{"compound": "orthorhombic La4Se5S", "space_group": "Immm", "method": "r²SCAN+rVV10", "mean Bader charge (La) [e]": 1.87, "mean Bader charge (Se) [e]": -1.23, "mean Bader charge (S) [e]": -1.35}
{"compound": "Ca2PbHfO6", "space_group": "P21/c", "method": "DFT-r2SCAN", "distance to the next valence band [eV]": 0.00}